First-principles data

Within PBEsol, Nb2Pd in I4/mcm (remark: doubtful: two programs disagree under PBEsol) is found to have an extinction coefficient at 589 nm of 4.322. Within M08-SO, BaSrCd2Bi2H2 in P4mm (1 + 1 superlattice) (remark: doubtful) is found to have an extinction coefficient at 589 nm of 0.000. Within PBEsol, NbCo4Cu in F-43m (remark: doubtful: two programs disagree under PBEsol) is found to have an extinction coefficient at 589 nm of 4.109 and an extinction coefficient at 193 nm of 2.314. Cr4In in I4/m was studied in PBEsol (remark: not the ground state; doubtful: two programs disagree under PBEsol), where its extinction coefficient at 589 nm equals 4.490. Lu2BiO2 in I4/mmm was studied in PBEsol, where its extinction coefficient at 589 nm equals 0.252, its refractive index at 193 nm equals 1.349 and its extinction coefficient at 193 nm equals 1.510. TaNbPd in P4/mbm (superlattice, 1/1 stacking) was studied in r2SCAN (remark: doubtful), where its extinction coefficient at 589 nm equals 3.973. Within PBEsol, TaWCo8Cu2 in P-4m2 (superlattice, 1/1 stacking) (remark: doubtful: two programs disagree under PBEsol) is found to have an extinction coefficient at 589 nm of 3.952 and an extinction coefficient at 193 nm of 2.462.